Computed values

With r²SCAN+rVV10, we obtain for Np(HPO₃)₂ (space group P3̄m1) a mean Bader charge (Np) of 2.76 e, a mean Bader charge (H) of -0.57 e, a mean Bader charge (P) of 3.68 e and a mean Bader charge (O) of -1.50 e.

Calculations on neutral V_Sc in Mg₂Mn₃ScS₈ (space group C2/m) (scandium-rich environment) with DFT (r2SCAN) (remark: ends as Mg on Sc's site, 4.4 Å from a vacancy of Mg) yield a formation energy of 6.30 eV.

With DFT (r2SCAN), we obtain for MnFeN₂ (space group I4̄2d) a spin wave stiffness of 2070 meV Å² and an exchange stiffness of 19 pJ/m.

With DFT (r2SCAN), we obtain for Ca₂Cu₃AuGe₄ (space group P4̄m2) a field gradient Vzz (Au) of -3.14 ×10²¹ V/m² and a field gradient's asymmetry (Au) of 0.00.